Simulation summary

## full-Heusler ScPd2Sn(110) slab, 11.5 Å film
optB88-vdW results
remark: doubtful: it includes the strain energy of another functional's geometry
specific surface energy: 1.22 J/m2